Computed values

Q: What does hybrid DFT (HSE06) give for the B_Ga–In_Ga complex in wurtzite GaN (P63mc) (charge +1, spin 1/2, about C1 symmetry, nucleus: Ga with 4 N at 1.93 to 1.95 Å, 1.93 Å from the atom with the most spin, the lower in isotropic coupling's size of 2 such) (remark: the isotropic part lacks core polarization)?
A: The A_iso(⁶⁹Ga) is -98.5 MHz and the dipolar hyperfine coupling T(⁶⁹Ga) (A∥ = A_iso + 2T) is -0.63 MHz.

Q: What does hybrid DFT (HSE06) give for the Li_Ga–S_O complex in monoclinic Ga2O3 (charge -1, spin 1/2, on the Ga site with 4 O at a mean 1.84 Å and the O site with 3 Ga at a mean 1.91 Å, about Cs symmetry, nucleus: Ga with 4 O at 1.83 to 1.87 Å, 3.29 Å from the atom with the most spin, mean of 2 alike) (remark: this charge is never the stable one; the isotropic part lacks core polarization)?
A: The A_iso(⁶⁹Ga) is -11.7 MHz and the dipolar hyperfine coupling T(⁶⁹Ga) (A∥ = A_iso + 2T) is 0.31 MHz.